When CoLaO₆Te (space group No. 149) is calculated with DFT-r2SCAN, the ordinary refractive index is 2.167 and the n (E ∥ c) is 1.985.